Calculated properties

Compound, Symmetry, Theory, Result
Ca2PdPt3Sn4, P-4m2, r²SCAN, states at the Fermi level per eV per atom of its element (Ca 3d) 0.36; states at the Fermi level per eV per atom of its element (Pd 4d) 0.25; states at the Fermi level per eV per atom of its element (Pt 5d) 0.25; states at the Fermi level per eV per atom of its element (Sn 5s) 0.043; states at the Fermi level per eV per atom of its element (Sn 5p) 0.45
La₂MgCoZn intermetallic, P4/mmm, r²SCAN, states at the Fermi level per eV per atom of its element (La 5d) 1.16; states at the Fermi level per eV per atom of its element (La 4f) 0.11; states at the Fermi level per eV per atom of its element (Co 3d) 0.52; states at the Fermi level per eV per atom of its element (Zn 3d) 0.010
HfTi₂Al₅ intermetallic, I4/mmm, r²SCAN, states at the Fermi level per eV per atom of its element (Hf 5d) 0.50; states at the Fermi level per eV per atom of its element (Ti 3d) 1.26; states at the Fermi level per eV per atom of its element (Al 3p) 0.17
La4AuGaO, Cmcm, r²SCAN, states at the Fermi level per eV per atom of its element (La 5d) 0.26; states at the Fermi level per eV per atom of its element (La 4f) 0.045; states at the Fermi level per eV per atom of its element (Au 5d) 0.026; states at the Fermi level per eV per atom of its element (Ga 4s) 0.024; states at the Fermi level per eV per atom of its element (Ga 4p) 0.41; states at the Fermi level per eV per atom of its element (O 2p) 0.010
BaAuZn intermetallic, C2/m, r²SCAN, states at the Fermi level per eV per atom of its element (Ba 5d) 0.83; states at the Fermi level per eV per atom of its element (Au 5d) 0.056; states at the Fermi level per eV per atom of its element (Zn 3d) 0.004
PdAg₅Au₂ intermetallic, Cm, r²SCAN, states at the Fermi level per eV per atom of its element (Pd 4d) 0.23; states at the Fermi level per eV per atom of its element (Ag 4d) 0.040; states at the Fermi level per eV per atom of its element (Au 5d) 0.059
YSc₂Cu₉ intermetallic, R-3m, r²SCAN, states at the Fermi level per eV per atom of its element (Y 4d) 1.03; states at the Fermi level per eV per atom of its element (Sc 3d) 1.16; states at the Fermi level per eV per atom of its element (Cu 3d) 0.15
PdPtBi₂ intermetallic, P-3m1, r²SCAN, states at the Fermi level per eV per atom of its element (Pd 4d) 0.38; states at the Fermi level per eV per atom of its element (Pt 5d) 0.37; states at the Fermi level per eV per atom of its element (Bi 6s) 0.055; states at the Fermi level per eV per atom of its element (Bi 6p) 0.52
RbAg₂MoBr₈ (rubidium silver molybdenum bromide), P-1, r2SCAN+U+rVV10, states at the Fermi level per eV per atom of its element (Ag 4d) 0.43; states at the Fermi level per eV per atom of its element (Mo 4d) 0.58; states at the Fermi level per eV per atom of its element (Br 4p) 0.48
Ti2Pd2Sn, R-3m, r²SCAN, states at the Fermi level per eV per atom of its element (Ti 3d) 0.75; states at the Fermi level per eV per atom of its element (Pd 4d) 0.23; states at the Fermi level per eV per atom of its element (Sn 5s) 0.010; states at the Fermi level per eV per atom of its element (Sn 5p) 0.16
Ca2Cu4GeP3, P-4m2, r²SCAN, states at the Fermi level per eV per atom of its element (Ca 3d) 0.16; states at the Fermi level per eV per atom of its element (Cu 3d) 0.18; states at the Fermi level per eV per atom of its element (Ge 4s) 0.11; states at the Fermi level per eV per atom of its element (Ge 4p) 0.39; states at the Fermi level per eV per atom of its element (P 3p) 0.42
Y5Co2Ge, I4/mcm, r²SCAN, states at the Fermi level per eV per atom of its element (Y 4d) 0.60; states at the Fermi level per eV per atom of its element (Co 3d) 0.37; states at the Fermi level per eV per atom of its element (Ge 4s) 0.008; states at the Fermi level per eV per atom of its element (Ge 4p) 0.21